Calculated properties

| compound | symmetry | system | functional | remark | E_em^vert (h⁺ capture, initial q = -1) [eV] |
|---|---|---|---|---|---|
| monoclinic hafnium oxide | P2_1/c | point defect Hf_i, N↑ − N↓ equivalent to 0 μB at q = 0 and 1 μB at q = -1 | HSE06 hybrid DFT | the host also self-traps holes; such energies were too low in their lab check | 4.52 |